MACE-MPA-0 (machine-learned potential) gives MoWSi6C8 [Amm2] a ΔHf of 0.1 eV per atom.
vdW-DF2 gives Zn4O3S (100) [I-42m] (7.2 Å slab) an ionization potential (IP) of 5.2 eV.